Computed values

Calculations on Li8SnSiO8 in Amm2 with HSE06 yield a conduction-band effective mass of 0.65 mₑ. With PBEsol, we obtain for RaAs2O6 in P-31m (+1.6% uniaxial strain along [1-100]) an E(ε) − E(0) of 1.817 meV per atom and a uniaxial stress (+ tensile, − compressive) of 2.763 GPa. Calculations on YNi2Sb in P63/mmc with PET-OMat-S (machine-learned potential) yield a min. optical phonon freq. at Γ (imag. as negative) of 79.29 cm⁻¹. With PBEsol, we obtain for NbPt3 in Pm-3m (-1.5% uniaxial strain along [001]) an electronic DOS in a window of about ±0.2 eV centered on the Fermi energy of 1.330 states/eV per atom, a Fermi velocity averaged over the Fermi surface of 2.563 10⁵ m/s, an E(ε) − E(0) of 2.321 meV per atom and a uniaxial stress (+ tensile, − compressive) of -3.193 GPa. With r2SCAN+rVV10, we obtain for Mo3VSe4Te4 in Pm (-4.5% uniaxial strain along [010], other dimensions held) an electronic DOS in a window of about ±0.4 eV centered on the Fermi energy of 0.369 states/eV per atom, an E(ε) − E(0) of 21.63 meV per atom and a uniaxial stress (+ tensile, − compressive) of -6.630 GPa. With HSE06+D3(BJ), we obtain for NbPtS2Se2 in Cm (remark: doubtful: it includes the strain energy of another functional's geometry) a formation enthalpy of -0.7 eV atom⁻¹. With MACE-MPA-0+D3(BJ) (machine-learned potential), we obtain for Li9NTe3 in Pm-3m a min. optical phonon freq. at Γ (imag. as negative) of 95.26 cm⁻¹. With GW (G0W0 from PBEsol), we obtain for PbMgS2 in P3m1 a calculated lowest direct bandgap of 2.401 eV. With HSE06+BSE, we obtain for CdSiN2 in I-42d (+1.2% biaxial strain in the (001) plane) a refractive index n at 589 nm with electron-hole interaction of 2.397. Calculations on BaCd2P2 in P-3m1 (+3% biaxial strain in the (11-20) plane, other dimensions held) with r2SCAN yield a min. optical phonon freq. at Γ (imag. as negative) of 63.98 cm⁻¹. Calculations on Lu3O4At in P4/mmm with HSE06 yield a formation enthalpy of -3.3 eV atom⁻¹. With HSE06, we obtain for TaCr3S8 in R-3m (spins parallel) a magnetic moment per atom of 0.6 μB per atom. With PET-MAD-S 1.6 (machine-learned potential), we obtain for Ba2Sr2SiGe in P-4m2 a bulk modulus K of 28 GPa. With r2SCAN, we obtain for Cd2HgSSe2 in P-3m1 (remark: doubtful: two programs disagree under PBEsol) an imaginary part of the refractive index at 589 nm of 0.592. With TM, we obtain for BSiSbN4 in R3 a calculated lowest direct bandgap of 2.773 eV. Calculations on Rb3TaSeTe3 in R3m with LDA yield a formation enthalpy of -0.8 eV atom⁻¹.